{"formula": "monoclinic BrSeV", "sg": "C2/m, No. 12", "xc": "DFT-HSE06", "calculated smallest valence-to-conduction band separation at the same k-point [eV]": 1.38}
{"formula": "monoclinic PaS5Tl5", "sg": "C2/m, No. 12", "xc": "DFT-HSE06", "calculated smallest valence-to-conduction band separation at the same k-point [eV]": 2.12, "bandgap calculated with spin–orbit coupling (SOC) [eV]": 1.73, "calculated SOC-corrected minimum direct gap [eV]": 2.01}